Compound; Space group; Method; Result
Ca1 Cr2 O8 Y1; F222; r2SCAN+U; volume magnetization μ0M 0.073 T
Ba1 In4 La1 Rh2; Amm2; r2SCAN; bulk resistivity times mean free path along the axis where the product is largest 27.0 ×10⁻¹⁶ Ω m²
CsNaLaF5; C2/c; r2SCAN shifted to the HSE06 gap; "RI (long-wavelength limit) 1.40; high-frequency relative permittivity 1.97; n at 589 nm 1.41; long-wavelength birefringence 0.017; Δn at 589 nm 0.018; Abbe's number 79"
Ba1 S8 Ta4; P1̄; r2SCAN+rVV10; mean atomic volume 20.7 Å³ per atom
Cu1 Pd1 Rh1 Se4; Imma; r2SCAN; "L* 75; CIELAB a* 0.00; b* (CIELAB color) -4; colour coordinate C* (CIELAB) 4"
C₁₂H₁₇NO₃S; P1̄; HSE06; "theoretical direct gap Eg^dir 4.94 eV; theoretical SOC-corrected band gap 4.93 eV"
Cu1 In8 Sr2; P4/mmm; r2SCAN; "R at λ = 450 nm 75 %; R at λ = 550 nm 78 %; R at λ = 633 nm 79 %; R at λ = 650 nm 79 %"
CrP4O12; C2/c; r2SCAN+U; mean atomic volume 12.7 Å³ per atom
Fe2Ni5Pt4; C2/m; r2SCAN; "bulk resistivity times mean free path along the axis where the product is largest 14.7 ×10⁻¹⁶ Ω m²; spin polarization P of the electric current 67 %"
In1 La1 S3; P2₁/m; r2SCAN + SOC; "spin splitting ΔEVB 0.00 meV; linear spin-splitting coefficient for holes 0.00 eV Å; energy separation of the spin-split conduction bands 0.00 meV; conduction-band spin-splitting coefficient α 0.00 eV Å"
Ir2 Mg1 Sc1; P4/mmm; r2SCAN; E_f -0.76 eV/atom
Rh4 Si1 Zn2 Zr1; P4/mmm; r2SCAN; "L* 77; CIELAB a* -1; b* (CIELAB color) -2; colour coordinate C* (CIELAB) 2"